Simulation summary

wurtzite AlN with Sc on 41.7% of the cation sites, (0001) film at 0% biaxial strain, one quasi-random Al28Sc20N48 cell | DFT-PBEsol (remark: the same calculation in HSE06 missed its lab check) | theoretical band gap (counting any defect levels) 3.01 eV
a-Si$_3$N$_4$ with 4.3 NH$_2$/nm² and 4.3 NH/nm², reaction N-[C3H7Cl2Si]* + Hf(NMe2)4 → N-Hf(NMe2)3* + [C3H7Cl2Si]NMe2 (Hf(NMe2)4 = tetrakis(dimethylamido)hafnium) at a full inhibitor layer of trichloro(propyl)silane (bound by Si(nPr)Cl3 + H* → SiC3H7Cl2* + HCl; 2.6 per nm²), at a gas pressure of 10 Pa, in a 1.16 nm² simulation cell | transition-state theory on ωB97M-V//r2SCAN+rVV10 (remark: not checked against measurements; from a constrained structure, not a true saddle; its edge-sharing tetrahedra may be unusually reactive; one patch of a glass that a learned potential made; the slab has a lower form; with estimated vibrations) | decadic logarithm of the rate coefficient in s⁻¹ for reaction out of the adsorbed state at 250 °C -44.7